DFT results

DFT (PBEsol) predicts that trigonal Cu2ScAlO4 in P-3m1 has a mass density of 4.842 g/cc, a mean nearest-neighbour (NN) spacing of 1.878 Å, a lattice parameter along the a axis of 3.028 Å, a c of 11.36 Å and a ⟨dNN⟩ (Sc site, 6-fold coordination) of 2.063 Å. DFT (PBEsol) gives tetragonal Pb2ZrRuO6 in P4/mmm a mass density of 8.861 g/cc, a mean nearest-neighbour (NN) spacing of 2.158 Å, a lattice parameter along the a axis of 4.034 Å, a c of 8.091 Å and a ⟨dNN⟩ (Ru site, 6-fold coordination) of 1.998 Å. DFT (PBEsol) predicts that cubic ordered Mg0.5Zn0.5Sc2Se4 in F-43m (biaxial ε∥ = -1%, (001) plane) has a mass density of 4.526 g/cc, a mean nearest-neighbour (NN) spacing of 2.540 Å, a shortest Zn–neighbor distance in the first coordination shell of 2.461 Å, a longest Zn–neighbour distance in the first coordination sphere of 2.461 Å and a perpendicular strain ε⊥ along the (001) normal of 1.275 %. DFT (PBE) predicts that Rb in Im-3m has a mass density of 1.560 g/cc, a mean nearest-neighbour (NN) spacing of 4.907 Å, a lattice parameter along the a axis of 5.666 Å and a shortest Rb nearest-neighbor distance of 4.907 Å. Measurements on it find a density of 1532 kg/m³ (bcc, 293 K) and a = 5.705 Å (bcc, 293 K). DFT (PBEsol) predicts that TlSbHf2O6 in Amm2 has a mass density of 9.273 g/cc, a mean nearest-neighbour (NN) spacing of 2.093 Å, a lattice parameter along the a axis of 8.182 Å, a lattice parameter b of 5.755 Å, a c of 5.926 Å and a ⟨dNN⟩ (Hf site, 4-fold coordination) of 2.038 Å. PBE+D3(BJ) predicts that hexagonal WSbBr in P-6m2 has a mass density of 9.980 g/cc, a mean nearest-neighbour (NN) spacing of 2.740 Å, a lattice parameter along the a axis of 3.193 Å, a c of 14.53 Å and a ⟨dNN⟩ (Sb site, 3-fold coordination) of 2.810 Å. DFT (PBEsol) predicts that trigonal LaScS3 in P3m1 has a mass density of 4.170 g/cc, a mean nearest-neighbour (NN) spacing of 2.643 Å, a lattice parameter along the a axis of 4.403 Å, a c of 6.641 Å and a first-shell ⟨d⟩ at the S site of 3.029 Å. DFT (PBE) gives BaAl2ZrO6 in P4/mmm a mass density of 5.816 g/cc, a mean nearest-neighbour (NN) spacing of 2.019 Å, a lattice parameter along the a axis of 3.783 Å, a c of 7.551 Å and a ⟨dNN⟩ (Zr site, 12-fold coordination) of 2.542 Å.